DFT results

| crystal | symmetry | functional | result |
|---|---|---|---|
| ZrCrZn₁₁ | C2/m, monoclinic | r2SCAN meta-GGA | unscreened plasma frequency 3.16 eV; r.m.s. Fermi speed 4.73 ×10⁵ m/s; figure of merit ρ0λ 25.8 ×10⁻¹⁶ Ω m²; minimum plasma frequency 2.71 eV; largest principal plasma frequency 3.62 eV; product of bulk resistivity and mean free path (ρ0λ) along the optimal axis 20.5 ×10⁻¹⁶ Ω m² |
| Ti₂VAl | Fm3̄m, cubic | r2SCAN meta-GGA | unscreened plasma frequency 2.85 eV; r.m.s. Fermi speed 3.09 ×10⁵ m/s; figure of merit ρ0λ 19.3 ×10⁻¹⁶ Ω m²; transport spin polarization Pt -35 % |
| CuSbTe | Pnma, orthorhombic | r²SCAN+rVV10 | unscreened plasma frequency 0.50 eV; r.m.s. Fermi speed 3.05 ×10⁵ m/s; figure of merit ρ0λ 624 ×10⁻¹⁶ Ω m²; minimum plasma frequency 0.37 eV; largest principal plasma frequency 0.63 eV; product of bulk resistivity and mean free path (ρ0λ) along the optimal axis 427 ×10⁻¹⁶ Ω m² |
| Zr₃Ni₃PdAs₄ | Pm, monoclinic | r2SCAN meta-GGA | unscreened plasma frequency 1.11 eV; r.m.s. Fermi speed 2.24 ×10⁵ m/s; figure of merit ρ0λ 95.9 ×10⁻¹⁶ Ω m²; minimum plasma frequency 0.80 eV; largest principal plasma frequency 1.24 eV; product of bulk resistivity and mean free path (ρ0λ) along the optimal axis 72.4 ×10⁻¹⁶ Ω m² |